Within DFT-r2SCAN, LiLuIn (space group P63/mmc) is found to have a V/N of 22.5 A^3/atom. Within r2SCAN+rVV10, KBe4As3 (space group P4/mmm) is found to have a V/N of 17.1 A^3/atom.